Calculated properties

## surface step Al(CH3)Cl2* → AlCl2* + CH3* on Al-terminated ZrAl3(110) with the D0₂₃ structure
RPBE//rev-vdW-DF2 results
remark: this method puts whole depositions too far uphill
energy of reaction with all species adsorbed separately: 0.23 eV

## the reaction H2* → 2 H* on Si-terminated MnP-type RhSi(011) (axes b < a < c) precovered with 15.2 H per nm², 1.58 nm² cell
rev-vdW-DF2 results
remark: not checked against measurements
energy of reaction with all species adsorbed separately: 0.20 eV

## non-crystalline Hf2Si2O5N2, reaction Si-O + HCl → Si-Cl + H-O of one molecule with one Si-O bond, at one 1.58 Å bond picked for a low transition state, with the attacked Si bonded to 4 O, and the leaving O to 1 Si and 1 Hf at an angle of 139° to the bond
PBE0-D3(BJ) on r²SCAN+rVV10 geometries results
remark: the same calculation in r2SCAN+rVV10 missed its lab check on reaction energies; a learned potential made the glass; other bonds change too; the search is unsure in glasses with a metal; the molecule splits at another bond first; the attacked bond doesn't fully break
E(product) − E(empty glass) − E(free molecule): 0.42 eV

## otherwise clean GaP(001)-2×4 with mixed dimers, reaction C2H5* + H* → C2H6(g) (recombinative desorption) at the two atoms of one dimer (Ga-C2H5 and P-H), 2.36 nm² cell
RPBE//r²SCAN+rVV10 results
remark: not checked against measurements; the surface rearranged as it relaxed
reaction energy ΔE with the products at infinite separation: -0.30 eV
ΔE to the adsorbed products (before desorption): -0.18 eV
energy change on desorption of the product molecule (adsorbed → gas): -0.11 eV

## the reaction SiH3CH3* → SiH2CH3* + H* on Si-terminated tetragonal WSi2(112) precovered with 4.8 CH3 per nm², 1.24 nm² cell
RPBE//rev-vdW-DF2 results
remark: not checked against measurements; the surface itself rearranges
energy of reaction with all species adsorbed separately: 0.51 eV

## Si(100)-(2×1), with one Cl on each dimer atom, etch step (*Si)GeCl3 + *Si-Cl → *Si-*Si + GeCl4(g), where the two that stay were already bonded before the step (GeCl4 leaving, with a neighbour's Cl; once the site has reacted with 2 Cl2; Ge in place of the reacting Si atom), 1.18 nm² cell
r²SCAN+rVV10 results
remark: not checked against measurements; includes the strain of a crowded layer; the atom is taken from another neighbour than the equation's
reaction energy to the separated products, at the best site found: -0.23 eV

## reaction (EtCp)* → cyclo[C(CHCH3)CHCHCHCH]* + H* on Ni/Si-terminated NiSi(010) (axes b < a < c)
rev-vdW-DF2 results
remark: not checked against measurements
energy of reaction with all species adsorbed separately: -0.48 eV

## reaction AlH2(Me-amd)* → AlH(Me-amd)* + H* on Co(0001), Me-amd: N,N'-dimethylacetamidinate
RPBE//rev-vdW-DF2 results
remark: this method puts whole depositions too far uphill
energy of reaction with all species adsorbed separately: -1.50 eV

## CH3NH* → CH3N* + H* on the Sc/Si-terminated ScSi(010) surface (lattice constants c < a < b)
rev-vdW-DF2 results
remark: not checked against measurements
energy of reaction with all species adsorbed separately: 0.43 eV

## HCl(ad) → Cl(ad) + H(ad) on the Si-terminated Mo3Si(110) slab pre-dosed with 8.9 C per nm², 1.35 nm² cell
RPBE//rev-vdW-DF2 results
remark: not checked against measurements; the surface itself rearranges; may include a further rebuilding of the surface
energy of reaction with all species adsorbed separately: -1.72 eV

## otherwise bare Si0.5Ge0.5(001)-2×1 surface, biaxially strained by −2.0% to match the in-plane lattice of Si, reaction SH* → S* + H* (decomposition of an adsorbed fragment; the group's H moves to a surface Si atom that is two bonds from its site) at the two atoms of one dimer (Si-SH and Si-H), 2.36 nm² cell
r²SCAN+rVV10 results
remark: not checked against measurements; one random arrangement of the alloy; the reference surface relaxed to a lower form
ΔE_rxn: 0.17 eV
reaction energy into the product at the optimal site identified: -0.38 eV

## amorphous SiO2 with one OH group to six Si (modelled as Si36O75H6), reaction Si-O + H2S → Si-SH + H-O of one molecule with one Si-O bond, at one 1.61 Å bond picked for a low product, with the attacked Si bonded to 4 O, and the leaving O to 2 Si at an angle of 141° to the bond
r²SCAN+rVV10 results
remark: this method missed its lab check on reaction energies; the glass is a bond-switching model
E(product) − E(empty glass) − E(free molecule): 0.14 eV

## the reaction Pt(CH3)F5* → PtF5* + CH3* on Pt(111)
optB88-vdW//rev-vdW-DF2 results
remark: this method puts whole depositions too far uphill
energy of reaction with all species adsorbed separately: 0.10 eV

## non-crystalline Al3O3N, reaction Al-O + H2 → Al-H + H-O of one molecule with one Al-O bond, at one 1.9 Å bond picked for a low transition state, with the attacked Al bonded to 5 O, and the leaving O to 3 Al at angles of 122° and 145° to the bond
PBE0-D3(BJ) on r²SCAN+rVV10 geometries results
remark: the same calculation in r2SCAN+rVV10 missed its lab check on reaction energies; a learned potential made the glass; the search is unsure in glasses with a metal; the molecule falls apart with no barrier
E(product) − E(empty glass) − E(free molecule): 0.73 eV

## the reaction H2* + Cl* → HCl* + H* on Al/Rh-terminated RhAl(110) precovered with 6.9 Cl per nm², 1.01 nm² cell
rev-vdW-DF2 results
remark: not checked against measurements; an adsorbed state may be short-lived
energy of reaction with all species adsorbed separately: 0.57 eV

## amorphous Al2O3 surface with 7.2 OH nm⁻², etch step *Al + *OH + HI(g) → *Al-I + H2O(g) (HI turning OH into H2O), 1.11 nm² cell
RPBE//r²SCAN+rVV10 results
remark: not checked against measurements; one patch of a glass that a learned potential made; other bonds change too; the surface is metastable, as it has a lower form
E_rxn, isolated reactants to isolated products: 0.07 eV
energy of the adsorbed product state with respect to the separated reactants: 0.00 eV

## otherwise bare InN(10-10), reaction Al(CH3)2* → AlCH3* + CH3* (decomposition of an adsorbed fragment; the group's CH3 moves to a surface In atom that is three or more bonds from its site, and its Al atom bonds to a surface N atom that is two bonds from its site) at two bonded surface atoms (In-H and N-Al(CH3)2), 1.61 nm² cell
HSE06-D3(BJ)//r²SCAN+rVV10 results
remark: not checked against measurements; its electronic state is in doubt; the initial surface has a lower form
reaction energy into the product at the optimal site identified: -0.43 eV

## Ru(0001), with a quarter layer of O in hcp hollows (2×2), reaction Si2Cl6 → SiCl3* + SiCl3* (dissociative adsorption; SiCl3 = trichlorosilyl), 1.01 nm² cell
r²SCAN+rVV10 results
remark: not checked against measurements
energy of reaction, from isolated reactants to product: -3.37 eV

## reaction Al(Me-amd)(C2H5)2* → Al(Me-amd)(C2H5)* + C2H5* on Al-terminated Ni2Al3(10-11), Me-amd: N,N'-dimethylacetamidinate
rev-vdW-DF2 results
remark: this method puts whole depositions too far uphill
energy of reaction with all species adsorbed separately: -0.83 eV

## H-covered diamond (111) surface, reaction Cl(g) + H* → HCl(g) (abstraction by a radical) at a surface C atom, 0.88 nm² cell
HSE06-D3(BJ)//r²SCAN+rVV10 with a CCSD(T) cluster correction results
remark: not checked against measurements
energy of reaction between isolated reactants and isolated products: 0.08 eV

## bixbyite Y2O3(111) with a bridging hydroxyl coverage of 3.1 OH/nm², reaction O-H* + TiCl4 → O-TiCl3* + HCl (first ligand exchange), 1.94 nm² cell
rev-vdW-DF2//r²SCAN+rVV10 results
remark: not checked against measurements; other bonds change too
energy of reaction between isolated reactants and isolated products: -1.64 eV
energy needed to release the adsorbed product into the gas phase: 0.31 eV

## non-crystalline MgSiO3, reaction Si-O + HBr → Si-Br + H-O of one molecule with one Si-O bond, at one 1.62 Å bond picked as typical, with the attacked Si bonded to 4 O, and the leaving O to 1 Si and 2 Mg at angles of 100° and 141° to the bond
rev-vdW-DF2 on r²SCAN+rVV10 geometries results
remark: the same calculation in r2SCAN+rVV10 missed its lab check on reaction energies; a learned potential made the glass; other bonds change too; the search is unsure in glasses with a metal; the molecule falls apart with no barrier; the attacked bond doesn't fully break; includes a lasting rearrangement of the glass
E(product) − E(empty glass) − E(free molecule): 1.64 eV

## reaction CHCHC* → CHC* + CH* on Ni-terminated δ-Ni2Si(100) (axes b < a < c) precovered with 15.3 Si per nm², 1.05 nm² cell
rev-vdW-DF2 results
remark: not checked against measurements
energy of reaction with all species adsorbed separately: -0.17 eV

## non-crystalline Ta3N5, reaction Ta-N + H2S → Ta-SH + H-N of one molecule with one Ta-N bond, at one 2.06 Å bond picked for a low transition state, with the attacked Ta bonded to 6 N, and the leaving N to 3 Ta at angles of 100° and 144° to the bond
PBE0-D3(BJ) on r²SCAN+rVV10 geometries results
remark: the same calculation in r2SCAN+rVV10 missed its lab check on reaction energies; a learned potential made the glass; other bonds change too; the search is unsure in glasses with a metal; the molecule falls apart with no barrier; includes a lasting rearrangement of the glass; the search may have missed a lower form
E(product) − E(empty glass) − E(free molecule): -0.03 eV